Calculated properties

VNbAg6O8 (C2) by r²SCAN (remark: doubtful: it includes the strain energy of another functional's geometry) -> Ag3VO4–Ag3NbO4 mixing energy (C2/c endmembers as reference) 0.569 meV per atom